Calculations on the aqueous cleavage of the Si-O bond of SiH-O at a corner of the cage Si4O6, whose other corners bear H (a cluster model of hydrogen silsesquioxane) by water (competing associative path, not the lowest found, 3 extra explicit waters, pure water) with ωB97M-V/SMD//B3LYP-D4 (remark: this method missed its lab check; rough, as a constrained structure stands in for a saddle) yield a ΔG‡(25 °C, largest rise from reactants or any earlier minimum) of 62.1 kJ mol⁻¹.
With RPBE, we obtain for regular silicon-oxygen bond near the interface of amorphous SiO2 on amorphous InGaZnO4 (0.1 Å into the amorphous InGaZnO4 from interface 2, total charge 0, reaction: Si-O + H2 → Si-H + H-O) (remark: one path at one site in one model; an end point may not be fully relaxed; the path dips below its end; the products have a lower arrangement; not checked against measurements) an energy of the final state with respect to the neutral site plus free H2 of 1.89 eV.
With r²SCAN ΔSCF, we obtain for an O atom (bonded to 3 Ti at 2.05 to 2.36 Å and 1 Hf at 2.08 Å; 2.1 Å from the defect's centre; 1.3 Å outside the electrode's outer plane that the polarization points towards) at interstitial H (2.5 Å into the orthorhombic Hf0.5Zr0.5O2 from the electrode's outer plane that the polarization points towards) in a stack of orthorhombic Hf0.5Zr0.5O2 capacitor with TiN(111) electrodes and an excess of 5.6 oxygen atoms per nm² (remark: atoms' shifts narrowly missed their lab check; one small model of the interface; the oxide has a head-to-head domain wall; the oxide's binding energies are probably too high) a Fermi-level-referenced O 1s binding energy (calibrated with one measured line) of 531.44 eV.
Calculations on the gas-phase reaction RuCpI(CO)2 → RuI(CO)2 + Cp with r²SCAN-D4//PBE0-D3(BJ) (remark: not checked against measurements) yield a BDE at 298 K of 345.6 kJ mol⁻¹.
Calculations on [Cu(C7H6N2)(OH)] in aqueous solution (linear, singlet, ligand bound by 1 ring N, protonated at ring N; ligand, in any protonation state: benzimidazole) with ωB97M-V/SMD//B3LYP-D4 with 12 explicit outer waters yield a net IAO charge on the outer-sphere waters of -0.11 e.
Calculations on the gas-phase ion-pair formation e⁻ + Si(NEt2)(OMe)3 → Si(NEt2)(OMe)2⁺ + OCH3⁻ + e⁻ with r²SCAN-D4//ωB97X-D3(BJ) (remark: not checked against measurements) yield a thermochemical onset at 0 K of 9.13 eV.
With ωB97M-V without VV10//ωB97X-D3(BJ), we obtain for gaseous Ni(acac)2 (name: bis(acetylacetonato)nickel) (remark: not checked against measurements; a ground state's spin is unsure; spin-contaminated) a mean electronic polarisability at zero frequency of 25.4 Å^3.
Calculations on the reaction O-H* + O-Hf(NMe2)3* → (O)2Hf(NMe2)2* + HNMe2 (later ligand exchange; following O-H* + Hf(NMe2)4 → O-Hf(NMe2)3* + HNMe2; the grafted Hf is bonded to two O of the surface) on m-HfO2(-111) surface with mixed hydroxylation, 2.3 bridging and 2.3 terminal OH per nm² (periodic surface cell, 1.31 nm²) with r²SCAN+rVV10 yield a transition-state Bader charge of the reacting O atom of -1.30 e, a transition-state Bader charge of the reacting H atom of 0.57 e and a transition-state Bader charge of the reacting N atom of -1.23 e.
Calculations on TaAl3 (I4/mmm) (D022 structure, in tension along [110], other stresses relaxed) with RPBE (remark: the same calculation in r2SCAN missed its lab check) yield an ideal tensile strength σ_ideal at the first Cauchy stress maximum of 21.3 GPa.
Calculations on CH3C(CH2)OH on Si-terminated MnP-type RhSi(011), axes b < a < c with detailed balance with unit sticking on r²SCAN+rVV10//rev-vdW-DF2 (remark: the same calculation in rev-vdW-DF2 missed its lab check on binding energies) yield a log10 k_des (s⁻¹) at 200 °C of 3.8, a log10 k_des (s⁻¹) at 300 °C of 6.1 and a log10 k_des (s⁻¹) at 400 °C of 7.6.
Calculations on the aqueous cleavage of the Ge-O bond of GeH2(GeH3)-OH (a cluster model of germanium) by HF with H3O⁺ (microsolvated by 3 additional H2O, c(preassociated etchant) = 1 mol/L, associative path) with ωB97M-V/SMD//B3LYP-D4 (remark: this method missed its lab check; in ωB97M-V/SMD it lies below a neighboring minimum, so is no barrier from that side) yield a Gibbs free energy difference ΔG at 25 °C of transition state 1 (Ge-F formation accompanied by H transfer) with respect to the sum of the isolated reactants of 8.6 kJ mol⁻¹.
With ωB97M-V//ωB97X-D3(BJ), we obtain for the gas-phase dissociation Nb(NtBu)(NEt2) → Nb(NtBu) + NEt2 (remark: not checked against measurements; a ground state's spin is unsure) a bond dissociation energy at 0 K of 3.31 eV.
Calculations on Cl(Se) in orthorhombic GeAsSe (Pnna) (best-case growth conditions for incorporation, μ_Cl = -1.43 eV and μ_Se = -0.5 eV with the elemental standard states as zero) with r²SCAN+rVV10 with HSE06 band edges (remark: not checked against measurements) yield a formation energy at the VBM for charge state +1 of -0.15 eV, a formation energy at the VBM for charge state 0 of 1.29 eV, a formation energy at the VBM for charge state -1 of 2.81 eV and a formation energy for E_F in the middle of the band gap of 0.99 eV.
With r²SCAN+rVV10, we obtain for an O atom (in ClMoO2; bonded to Mo; accepting an H bond from N) of the adsorbed product of the step N-H* + MoO2Cl2 → N-MoO2Cl* + HCl on GaN(10-10), with one NH2 on each top Ga and one H on each top N (coverage 1.01 per nm²) (remark: the product may have lower forms) a length of the O–Mo bond of 1.73 angstrom, a H-to-acceptor distance in the hydrogen bond received from nitrogen of 1.81 angstrom and a vertical offset Δz from the highest non-H atom of the pre-adsorption surface of 0.6 angstrom.
With B2GP-PLYP-D3(BJ)//ωB97X-D3(BJ), we obtain for the gas-phase dissociative electron attachment e⁻ + TiCpF3 → TiF3 + Cp⁻ (remark: not checked against measurements) a thermochemical onset at 0 K of 1.44 eV.
With ωB97M-V/SMD//B3LYP-D4, we obtain for the intermediate in the aqueous cleavage of the Ge-H bond of Ge(OH)3-H by HF2⁻ (3 further explicit waters, etchant at 1 mol/L, associative path; at this point: adduct) a Wiberg bond order between the central Ge and the leaving H of 0.86, an IAO atomic charge at the Ge centre of 1.49 e, a partial charge on the leaving hydrogen from intrinsic atomic orbital analysis of -0.14 e and a Wiberg index of the Ge–F bond just formed of 0.42.